First-principles data

DFT (r2SCAN) run on trigonal Ge2SbGaTe5 (P3m1), ε_biax = -1.2% in the (0001) plane finished: calculated bandgap = 0.0 eV
WC run on cubic BaSrHfTiO6 (F-43m), ε_biax = -0.75% in the (001) plane finished: volume = 13 Å³ per atom
Stillinger-Weber (force field) run on trigonal HgZnS2 (P3m1), ε_biax = -0.5% in the (10-10) plane finished: wavenumber of the lowest-lying optical phonon at the Brillouin zone centre (negative if imaginary) = 77.15 cm-1
DFT (r2SCAN) run on tetragonal PbTiO3 (P4mm) finished: ΔE_f = -2.6 eV per atom [experiment: formation enthalpy = -1198.7 kJ/mol (macedonite, 298.15 K)]